Calculated properties

With the Boltzmann equation for a metal (on r2SCAN's electron-phonon coupling, with PBEsol's spin-orbit correction), we obtain for Hf6NiSb2 (P-62m) a r2SCAN electron mean free path at 300 K, including any spin-orbit correction of 4.2 nm, a phonon-limited electrical resistivity at 300 K (r2SCAN, including any spin-orbit correction) of 46.20 uOhm cm, a 300 K resistivity of 8-nm-wide square nanowires from r2SCAN, corrected for spin-orbit interaction where applicable of 20.3 uOhm cm, a r2SCAN Drude scattering time τ of electrons at 300 K, including any SOC correction of 9.9 fs, an electrical resistivity anisotropy ratio (max/min) of 13.29 and a ρph(300 K) along the most conductive axis of 17.72 uOhm cm.
Calculations on Ta3VRu2 (Cmmm) with the Boltzmann equation for a metal (on r2SCAN's electron-phonon coupling, with PBEsol's spin-orbit correction) yield a r2SCAN electron mean free path at 300 K, including any spin-orbit correction of 7.8 nm, a phonon-limited electrical resistivity at 300 K (r2SCAN, including any spin-orbit correction) of 39.16 uOhm cm, a 300 K resistivity of 8-nm-wide square nanowires from r2SCAN, corrected for spin-orbit interaction where applicable of 62.2 uOhm cm, an electron momentum relaxation time at 300 K (Drude model) of 16.9 fs, a ratio of worst-direction to best-direction resistivity in r2SCAN, after any SOC correction of 1.15 and a phonon-limited resistivity at 300 K along the most conductive direction (r2SCAN, with any spin-orbit correction) of 36.93 uOhm cm.